Computed values

| crystal | symmetry | case | theory | remark | result |
|---|---|---|---|---|---|
| Ti3Pd5 | P4/mmm, tetragonal | Ti-site Ta (TaTi) (next to 9 Pd and 5 Ti), 1 out of 12 | r²SCAN | - | a-axis length 3.286 Å; unit-cell edge length c 11.43 Å; avg. dopant–NN distance (14 neighbors) 2.908 Å; relative change in volume per atom 0.510 % |
| WMoSe2Te2 | - | neutral missing Te atom (VTe) in a sheet, 36-atom host supercell | GGA-PBEsol | doubtful | CBM depth below vacuum 4.09 eV |
| (110)-oriented Ti4RuFe3 surface | P4/mmm, tetragonal | 10.4-Å-thick slab | mBEEF | - | work function φ 4.56 eV |
| Ag2Cu4Al | R3m, rhombohedral | - | PET-OMat-S (machine-learned potential) | - | lowest zone-centre optic mode frequency (negative when imaginary) 39.38 cm-1 |
| MnCo3Ga2 | P-3m1, trigonal | neutral Co-on-Ga antisite (CoGa) (site 1 of 3), 36 atoms per supercell, pure elements as reference | PET-OMat-S (machine-learned potential) | - | E_f 1.37 eV |
| Ag2Au3Sn | C2 | - | PET-OMat-S (machine-learned potential) | - | average volume per atom 18.9 Å^3/atom |
| (11-20)-oriented MgScIr2Ga2 surface | P-3m1, trigonal | 8.7-Å-thick slab | GGA-PBEsol | - | surface energy σ 1.71 J m-2 |
| TiS2 | I4_1/amd, tetragonal | Ti-site Te (TeTi), 1 out of 8 | r²SCAN | - | a-axis length 7.051 Å; unit-cell edge length c 9.927 Å; avg. dopant–NN distance (6 neighbors) 2.589 Å; relative change in volume per atom 4.461 % |
| (11-20)-oriented GaAl4P2As3 surface | R3m, rhombohedral | 4.0-Å-thick slab | GGA-PBEsol | - | theoretical Eg (direct) 2.037 eV |
| NbWMoS6 | P3m1, trigonal | Nb-site vanadium, 1 out of 4 | r2SCAN+D3(BJ) | - | a-axis length 3.213 Å; unit-cell edge length c 18.27 Å; avg. dopant–NN distance (6 neighbors) 2.387 Å; relative change in volume per atom -0.554 % |
| Cs2AgFeCl6 | Fm-3m, cubic | neutral missing Cl atom (VCl), 40-atom host supercell | r2SCAN+rVV10 | not the ground state | net spin magnetization integrated over the cell 19 μB |
| Hf5S5Se3Te2 | Cm | neutral S vacancy (site 3 of 5), 30-atom cell | r2SCAN+D3(BJ) | - | theoretical largest energy gap near the Fermi level 0.406 eV; theoretical energy of the lowest unoccupied state relative to the highest occupied state 0.000 eV |